DFT results

We ran HSE06 on Ba6Au3Sb2As (space group Immm) and found that its formation energy is -1.04 eV per atom.
When a neutral Ti-on-Cu antisite in Ti2WCu (space group P4/mmm) (32-atom cell) is calculated with PBEsol, the density of states within about 0.4 eV of the Fermi level is 1.008 states/eV per atom.
When Ca4YSe5 (space group I4/mmm) is calculated with r2SCAN, the density of states within about 0.2 eV of the Fermi level is 0.166 states/eV per atom.
When a neutral Sn-on-Te antisite (site 1 of 3) in Sn4GeTe5 (space group C2/m) (30-atom cell, from the pure elements) is calculated with rev-vdW-DF2 (remark: doubtful: it includes the strain energy of another functional's geometry), the formation energy is 1.18 eV.
We ran MACE-MPA-0 (machine-learned potential) on Ir8Co(100) (space group I4/mmm) (thickness t = 4.0 Å) and found that its surface energy is 2.90 J/m².
When the (110) surface of CuZnBi (space group F-43m) (4.4 Å film) is calculated with r2SCAN+SOC (remark: doubtful: it includes the strain energy of another functional's geometry), the surface energy is 0.30 J/m².
When a neutral Ir antisite on the Co site (Ir_Co) (site 4 of 5) in IrCo5 (space group Cm) (36-atom simulation cell, Co-rich chemical potentials) is calculated with PBEsol, the formation energy is 0.05 eV.
When a neutral Ba antisite on the Cu site (Ba_Cu) in Ba3Cu3Si2 (space group R-3m) (32-atom host supercell) is calculated with PBEsol, the density of states within about 0.4 eV of the Fermi level is 0.500 states/eV per atom.